Ru3Sn7 (Im-3m) (r2SCAN structure) was studied in PBEsol + Boltzmann transport with a constant mean free path (remark: the same calculation in r2SCAN missed its lab check), where its ordinary Hall coefficient R_0 in the weak-field limit at 295 K (negative for electron-like carriers) equals 11.7 ×10⁻¹⁰ m³/C.
Al2Ba (Fd-3m, no. 227) (r2SCAN lattice parameters and atomic positions) was studied in r2SCAN + Boltzmann transport with a constant relaxation time (remark: this method missed its lab check on Hall coefficients for a constant mean free path; the mean Hall coefficient's sign depends on the scattering that is assumed), where its ordinary Hall coefficient R_0 in the weak-field limit at 295 K (negative for electron-like carriers) equals -0.377 ×10⁻¹⁰ m³/C.
YCI (C2/m) (r2SCAN structure, axes b < a < c) was studied in LAK + Boltzmann transport with a constant relaxation time (remark: the same calculation in r2SCAN missed its lab check on Hall coefficients for a constant mean free path; without dispersion, so weakly bound layers or chains may lie too far apart; so anisotropic that a polycrystal's value can lie far from the mean; numerically unsure, as it hardly conducts in one direction), where its orientation-averaged normal Hall coefficient at 295 K (low field, negative for n-type conduction) equals 13.1 ×10⁻¹⁰ m³/C.
AlNi2Lu2 (Immm, no. 71) (structure optimized with r2SCAN, axes chosen so that c > b > a) was studied in PBEsol + Boltzmann transport with a constant mean free path (remark: the same calculation in r2SCAN missed its lab check; so anisotropic that a polycrystal's value can lie far from the mean), where its ordinary R_H at 295 K (H ∥ a, low-field limit, negative if electron-like) equals -2.25 ×10⁻¹⁰ m³/C, its ordinary R_H at 295 K (H ∥ b, low-field limit, negative if electron-like) equals 2.87 ×10⁻¹⁰ m³/C, its initial slope dρ_H/dB of the ordinary Hall resistivity at 295 K for B ∥ c (negative if electron-like) equals 1.90 ×10⁻¹⁰ m³/C and its orientation-averaged normal Hall coefficient at 295 K (low field, negative for n-type conduction) equals 0.841 ×10⁻¹⁰ m³/C.
Within r2SCAN + Boltzmann transport with a constant mean free path, L12 NbZn3 (Pm-3m) (r2SCAN structure) (remark: this method missed its lab check; the mean Hall coefficient's sign depends on the scattering that is assumed; the bands' parts of the mean Hall coefficient nearly cancel, so unequal scattering could change even its sign) is found to have an ordinary Hall coefficient R_0 in the weak-field limit at 295 K (negative for electron-like carriers) of 0.680 ×10⁻¹⁰ m³/C.
Al3Cu2 (P-3m1, no. 164) was studied in r2SCAN + Boltzmann transport with electron-phonon scattering (remark: this method missed its lab check on Hall coefficients for a constant mean free path), where its ordinary R_H at 295 K (H ∥ a, low-field limit, negative if electron-like) equals 2.61 ×10⁻¹⁰ m³/C, its initial slope dρ_H/dB of the ordinary Hall resistivity at 295 K for B ∥ c (negative if electron-like) equals 2.24 ×10⁻¹⁰ m³/C, its orientation-averaged normal Hall coefficient at 295 K (low field, negative for n-type conduction) equals 2.48 ×10⁻¹⁰ m³/C and its phonon-limited Hall mobility at 295 K from direction-averaged transport coefficients equals 38 cm²/(V s).
half-Heusler PtMgSb (r2SCAN lattice parameters and atomic positions) was studied in r2SCAN + spin-orbit coupling + Boltzmann transport with a constant mean free path (remark: the same calculation in r2SCAN missed its lab check), where its ordinary Hall coefficient R_0 in the weak-field limit at 295 K (negative for electron-like carriers) equals 2.66 ×10⁻¹⁰ m³/C.
In2RuLi (Fm-3m, no. 225) (r2SCAN lattice parameters and atomic positions) was studied in LAK + Boltzmann transport with a constant mean free path (remark: the same calculation in r2SCAN missed its lab check; the mean Hall coefficient's sign depends on the scattering that is assumed), where its ordinary Hall coefficient R_0 in the weak-field limit at 295 K (negative for electron-like carriers) equals -0.557 ×10⁻¹⁰ m³/C.
BiSnK2 (Pbcm, no. 57) (relaxed using the r2SCAN functional, c the shortest axis and b the longest) was studied in PBEsol + Boltzmann transport with a constant mean free path (remark: the same calculation in r2SCAN missed its lab check; without dispersion, so weakly bound layers or chains may lie too far apart; a component's sign depends on the scattering that is assumed; so anisotropic that a polycrystal's value can lie far from the mean), where its ordinary R_H at 295 K (H ∥ a, low-field limit, negative if electron-like) equals -45.7 ×10⁻¹⁰ m³/C, its ordinary R_H at 295 K (H ∥ b, low-field limit, negative if electron-like) equals -26.2 ×10⁻¹⁰ m³/C, its initial slope dρ_H/dB of the ordinary Hall resistivity at 295 K for B ∥ c (negative if electron-like) equals -216 ×10⁻¹⁰ m³/C and its orientation-averaged normal Hall coefficient at 295 K (low field, negative for n-type conduction) equals -96.0 ×10⁻¹⁰ m³/C.
MoP4 (C2/c, no. 15) (r²SCAN geometry, a < c < b setting) was studied in r2SCAN + Boltzmann transport with a constant relaxation time (remark: this method missed its lab check on Hall coefficients for a constant mean free path; its Fermi surface is small, so slight doping could change this greatly; a component's sign depends on the scattering that is assumed), where its orientation-averaged normal Hall coefficient at 295 K (low field, negative for n-type conduction) equals -9.22 ×10⁻¹⁰ m³/C.
L12 Pt3Sn (Pm-3m) (r2SCAN structure) was studied in r2SCAN + Boltzmann transport with a constant relaxation time (remark: this method missed its lab check on Hall coefficients for a constant mean free path; the lattice has imaginary phonons at 295 K in one or more functionals; the mean Hall coefficient's sign depends on the scattering that is assumed), where its ordinary Hall coefficient R_0 in the weak-field limit at 295 K (negative for electron-like carriers) equals -6.21 ×10⁻¹⁰ m³/C.
InPd2Y2 (P4/mbm, no. 127) (r2SCAN lattice parameters and atomic positions) was studied in r2SCAN + Boltzmann transport with a constant mean free path (remark: this method missed its lab check; a component's sign depends on the scattering that is assumed; the bands' parts of the mean Hall coefficient nearly cancel, so unequal scattering could change even its sign), where its ordinary R_H at 295 K (H ∥ a, low-field limit, negative if electron-like) equals 2.04 ×10⁻¹⁰ m³/C, its initial slope dρ_H/dB of the ordinary Hall resistivity at 295 K for B ∥ c (negative if electron-like) equals -5.78 ×10⁻¹⁰ m³/C and its orientation-averaged normal Hall coefficient at 295 K (low field, negative for n-type conduction) equals -0.563 ×10⁻¹⁰ m³/C.
Pd3LaS4 (Pm-3n, no. 223) (r2SCAN lattice parameters and atomic positions) was studied in r2SCAN + spin-orbit coupling + Boltzmann transport with a constant relaxation time (remark: the same calculation in r2SCAN missed its lab check on Hall coefficients for a constant mean free path; the mean Hall coefficient's sign depends on the scattering that is assumed), where its ordinary Hall coefficient R_0 in the weak-field limit at 295 K (negative for electron-like carriers) equals -5.14 ×10⁻¹⁰ m³/C.
Sn3Zr5 (P6_3/mcm, no. 193) (r2SCAN lattice parameters and atomic positions) was studied in r2SCAN + spin-orbit coupling + Boltzmann transport with a constant relaxation time (remark: the same calculation in r2SCAN missed its lab check on Hall coefficients for a constant mean free path; a component's sign depends on the scattering that is assumed), where its ordinary R_H at 295 K (H ∥ a, low-field limit, negative if electron-like) equals 1.35 ×10⁻¹⁰ m³/C, its initial slope dρ_H/dB of the ordinary Hall resistivity at 295 K for B ∥ c (negative if electron-like) equals 15.6 ×10⁻¹⁰ m³/C and its orientation-averaged normal Hall coefficient at 295 K (low field, negative for n-type conduction) equals 6.10 ×10⁻¹⁰ m³/C.
YPb2 (Cmcm) (r2SCAN structure, axes c < a < b) was studied in r2SCAN + Boltzmann transport with a constant relaxation time (remark: this method missed its lab check on Hall coefficients for a constant mean free path; a component's sign depends on the scattering that is assumed), where its ordinary R_H at 295 K (H ∥ a, low-field limit, negative if electron-like) equals -0.960 ×10⁻¹⁰ m³/C, its ordinary R_H at 295 K (H ∥ b, low-field limit, negative if electron-like) equals -1.92 ×10⁻¹⁰ m³/C, its initial slope dρ_H/dB of the ordinary Hall resistivity at 295 K for B ∥ c (negative if electron-like) equals -2.82 ×10⁻¹⁰ m³/C and its orientation-averaged normal Hall coefficient at 295 K (low field, negative for n-type conduction) equals -1.90 ×10⁻¹⁰ m³/C.
Within r2SCAN + spin-orbit coupling + Boltzmann transport with a constant relaxation time, filled β-Mn-type Pd2Mo3N (r2SCAN lattice parameters and atomic positions) (remark: the same calculation in r2SCAN missed its lab check on Hall coefficients for a constant mean free path; the mean Hall coefficient's sign depends on the scattering that is assumed) is found to have an ordinary Hall coefficient R_0 in the weak-field limit at 295 K (negative for electron-like carriers) of -2.33 ×10⁻¹⁰ m³/C.
Within PBEsol + Boltzmann transport with a constant mean free path, inverse perovskite InSc3N (r2SCAN lattice parameters and atomic positions) (remark: the same calculation in r2SCAN missed its lab check) is found to have an ordinary Hall coefficient R_0 in the weak-field limit at 295 K (negative for electron-like carriers) of -3.86 ×10⁻¹⁰ m³/C.
Within r2SCAN + Boltzmann transport with electron-phonon scattering, LaGa2 (P6/mmm) (remark: this method missed its lab check on Hall coefficients for a constant mean free path; the lattice has imaginary phonons at 295 K in one or more functionals; the phonons aren't converged) is found to have an ordinary R_H at 295 K (H ∥ a, low-field limit, negative if electron-like) of 5.46 ×10⁻¹⁰ m³/C, an initial slope dρ_H/dB of the ordinary Hall resistivity at 295 K for B ∥ c (negative if electron-like) of 5.96 ×10⁻¹⁰ m³/C, an orientation-averaged normal Hall coefficient at 295 K (low field, negative for n-type conduction) of 5.62 ×10⁻¹⁰ m³/C and a phonon-limited Hall mobility at 295 K from direction-averaged transport coefficients of 11 cm²/(V s).
PdZrSb (Pnma, no. 62) (after r2SCAN structural relaxation, unit cell with b < a < c) was studied in HSE06 + Boltzmann transport with a constant relaxation time (remark: the same calculation in r2SCAN missed its lab check on Hall coefficients for a constant mean free path), where its ordinary R_H at 295 K (H ∥ a, low-field limit, negative if electron-like) equals 13.5 ×10⁻¹⁰ m³/C, its ordinary R_H at 295 K (H ∥ b, low-field limit, negative if electron-like) equals 5.44 ×10⁻¹⁰ m³/C, its initial slope dρ_H/dB of the ordinary Hall resistivity at 295 K for B ∥ c (negative if electron-like) equals 10.5 ×10⁻¹⁰ m³/C and its orientation-averaged normal Hall coefficient at 295 K (low field, negative for n-type conduction) equals 9.80 ×10⁻¹⁰ m³/C.
Within HSE06 + Boltzmann transport with a constant mean free path, AuLa (Pnma, no. 62) (r2SCAN-relaxed structure, b < c < a) (remark: the same calculation in r2SCAN missed its lab check; a component's sign depends on the scattering that is assumed) is found to have an ordinary R_H at 295 K (H ∥ a, low-field limit, negative if electron-like) of -2.46 ×10⁻¹⁰ m³/C, an ordinary R_H at 295 K (H ∥ b, low-field limit, negative if electron-like) of -2.11 ×10⁻¹⁰ m³/C, an initial slope dρ_H/dB of the ordinary Hall resistivity at 295 K for B ∥ c (negative if electron-like) of -7.54 ×10⁻¹⁰ m³/C and an orientation-averaged normal Hall coefficient at 295 K (low field, negative for n-type conduction) of -4.04 ×10⁻¹⁰ m³/C.
Within HSE06 + Boltzmann transport with a constant mean free path, SrAl2H2 (P-3m1) (r2SCAN structure) (remark: the same calculation in r2SCAN missed its lab check; its Fermi surface is small, so slight doping could change this greatly; the mean Hall coefficient's sign depends on the scattering that is assumed) is found to have an ordinary R_H at 295 K (H ∥ a, low-field limit, negative if electron-like) of -202 ×10⁻¹⁰ m³/C, an initial slope dρ_H/dB of the ordinary Hall resistivity at 295 K for B ∥ c (negative if electron-like) of 79.2 ×10⁻¹⁰ m³/C and an orientation-averaged normal Hall coefficient at 295 K (low field, negative for n-type conduction) of -108 ×10⁻¹⁰ m³/C.
TiCuSi (Pnma) (r2SCAN structure, axes b < a < c) was studied in PBEsol + Boltzmann transport with a constant relaxation time (remark: the same calculation in r2SCAN missed its lab check on Hall coefficients for a constant mean free path), where its ordinary R_H at 295 K (H ∥ a, low-field limit, negative if electron-like) equals 0.752 ×10⁻¹⁰ m³/C, its ordinary R_H at 295 K (H ∥ b, low-field limit, negative if electron-like) equals 5.76 ×10⁻¹⁰ m³/C, its initial slope dρ_H/dB of the ordinary Hall resistivity at 295 K for B ∥ c (negative if electron-like) equals 2.61 ×10⁻¹⁰ m³/C and its orientation-averaged normal Hall coefficient at 295 K (low field, negative for n-type conduction) equals 3.04 ×10⁻¹⁰ m³/C.
Rh5Ti3 (Pbam, no. 55) (relaxed using the r2SCAN functional, c the shortest axis and b the longest) was studied in HSE06 + Boltzmann transport with a constant mean free path (remark: the same calculation in r2SCAN missed its lab check), where its ordinary R_H at 295 K (H ∥ a, low-field limit, negative if electron-like) equals 4.38 ×10⁻¹⁰ m³/C, its ordinary R_H at 295 K (H ∥ b, low-field limit, negative if electron-like) equals 3.08 ×10⁻¹⁰ m³/C, its initial slope dρ_H/dB of the ordinary Hall resistivity at 295 K for B ∥ c (negative if electron-like) equals 6.06 ×10⁻¹⁰ m³/C and its orientation-averaged normal Hall coefficient at 295 K (low field, negative for n-type conduction) equals 4.50 ×10⁻¹⁰ m³/C.
Within r2SCAN + Boltzmann transport with a constant mean free path, Hf5Rh2In4 (Pbam) (r2SCAN structure, axes c < a < b) (remark: this method missed its lab check; the mean Hall coefficient's sign depends on the scattering that is assumed; may not be converged; the bands' parts of the mean Hall coefficient nearly cancel, so unequal scattering could change even its sign; so anisotropic that a polycrystal's value can lie far from the mean) is found to have an ordinary R_H at 295 K (H ∥ a, low-field limit, negative if electron-like) of -5.87 ×10⁻¹⁰ m³/C, an ordinary R_H at 295 K (H ∥ b, low-field limit, negative if electron-like) of -5.00 ×10⁻¹⁰ m³/C, an initial slope dρ_H/dB of the ordinary Hall resistivity at 295 K for B ∥ c (negative if electron-like) of -10.5 ×10⁻¹⁰ m³/C and an orientation-averaged normal Hall coefficient at 295 K (low field, negative for n-type conduction) of -7.13 ×10⁻¹⁰ m³/C.
β-AgMgSb (P4/nmm, no. 129) (r2SCAN lattice parameters and atomic positions) was studied in PBEsol + Boltzmann transport with a constant relaxation time (remark: the same calculation in r2SCAN missed its lab check on Hall coefficients for a constant mean free path), where its ordinary R_H at 295 K (H ∥ a, low-field limit, negative if electron-like) equals 10.2 ×10⁻¹⁰ m³/C, its initial slope dρ_H/dB of the ordinary Hall resistivity at 295 K for B ∥ c (negative if electron-like) equals -5.38 ×10⁻¹⁰ m³/C and its orientation-averaged normal Hall coefficient at 295 K (low field, negative for n-type conduction) equals 5.02 ×10⁻¹⁰ m³/C.
Within HSE06 + Boltzmann transport with a constant relaxation time, C15 Laves phase V2Ta (r2SCAN lattice parameters and atomic positions) (remark: the same calculation in r2SCAN missed its lab check on Hall coefficients for a constant mean free path) is found to have an ordinary Hall coefficient R_0 in the weak-field limit at 295 K (negative for electron-like carriers) of 4.17 ×10⁻¹⁰ m³/C.
Pd4La3Si4 (Immm, no. 71) (structure optimized with r2SCAN, axes chosen so that c > b > a) was studied in r2SCAN + Boltzmann transport with a constant relaxation time (remark: this method missed its lab check on Hall coefficients for a constant mean free path; so anisotropic that a polycrystal's value can lie far from the mean), where its ordinary R_H at 295 K (H ∥ a, low-field limit, negative if electron-like) equals 3.82 ×10⁻¹⁰ m³/C, its ordinary R_H at 295 K (H ∥ b, low-field limit, negative if electron-like) equals 1.41 ×10⁻¹⁰ m³/C, its initial slope dρ_H/dB of the ordinary Hall resistivity at 295 K for B ∥ c (negative if electron-like) equals -2.50 ×10⁻¹⁰ m³/C and its orientation-averaged normal Hall coefficient at 295 K (low field, negative for n-type conduction) equals 0.908 ×10⁻¹⁰ m³/C.
HfBe5 (P6/mmm) (r2SCAN structure) was studied in HSE06 + Boltzmann transport with a constant relaxation time (remark: the same calculation in r2SCAN missed its lab check on Hall coefficients for a constant mean free path), where its ordinary R_H at 295 K (H ∥ a, low-field limit, negative if electron-like) equals 6.70 ×10⁻¹⁰ m³/C, its initial slope dρ_H/dB of the ordinary Hall resistivity at 295 K for B ∥ c (negative if electron-like) equals 9.44 ×10⁻¹⁰ m³/C and its orientation-averaged normal Hall coefficient at 295 K (low field, negative for n-type conduction) equals 7.61 ×10⁻¹⁰ m³/C.
Tl11Cd2Rb5 (Amm2, no. 38) (r²SCAN geometry, a < c < b setting) was studied in r2SCAN + spin-orbit coupling + Boltzmann transport with a constant relaxation time (remark: the same calculation in r2SCAN missed its lab check on Hall coefficients for a constant mean free path; may not be converged; so anisotropic that a polycrystal's value can lie far from the mean), where its ordinary R_H at 295 K (H ∥ a, low-field limit, negative if electron-like) equals 136 ×10⁻¹⁰ m³/C, its ordinary R_H at 295 K (H ∥ b, low-field limit, negative if electron-like) equals 61.1 ×10⁻¹⁰ m³/C, its initial slope dρ_H/dB of the ordinary Hall resistivity at 295 K for B ∥ c (negative if electron-like) equals 92.2 ×10⁻¹⁰ m³/C and its orientation-averaged normal Hall coefficient at 295 K (low field, negative for n-type conduction) equals 96.5 ×10⁻¹⁰ m³/C.
Within LAK + Boltzmann transport with a constant relaxation time, InP3 (R-3m, no. 166) (r2SCAN lattice parameters and atomic positions) (remark: the same calculation in r2SCAN missed its lab check on Hall coefficients for a constant mean free path; its Fermi surface is small, so slight doping could change this greatly; the mean Hall coefficient's sign depends on the scattering that is assumed) is found to have an ordinary R_H at 295 K (H ∥ a, low-field limit, negative if electron-like) of -148 ×10⁻¹⁰ m³/C, an initial slope dρ_H/dB of the ordinary Hall resistivity at 295 K for B ∥ c (negative if electron-like) of -160 ×10⁻¹⁰ m³/C and an orientation-averaged normal Hall coefficient at 295 K (low field, negative for n-type conduction) of -152 ×10⁻¹⁰ m³/C.
Within r2SCAN + spin-orbit coupling + Boltzmann transport with a constant relaxation time, Rh3W (P6_3/mmc, no. 194) (r2SCAN lattice parameters and atomic positions) (remark: the same calculation in r2SCAN missed its lab check on Hall coefficients for a constant mean free path) is found to have an ordinary R_H at 295 K (H ∥ a, low-field limit, negative if electron-like) of 3.67 ×10⁻¹⁰ m³/C, an initial slope dρ_H/dB of the ordinary Hall resistivity at 295 K for B ∥ c (negative if electron-like) of 8.99 ×10⁻¹⁰ m³/C and an orientation-averaged normal Hall coefficient at 295 K (low field, negative for n-type conduction) of 5.44 ×10⁻¹⁰ m³/C.
Within LAK + Boltzmann transport with a constant relaxation time, Ni5Ge3 (C2/c, no. 15) (r2SCAN-optimized geometry, lattice parameters a > b > c) (remark: the same calculation in r2SCAN missed its lab check on Hall coefficients for a constant mean free path) is found to have an orientation-averaged normal Hall coefficient at 295 K (low field, negative for n-type conduction) of 0.767 ×10⁻¹⁰ m³/C.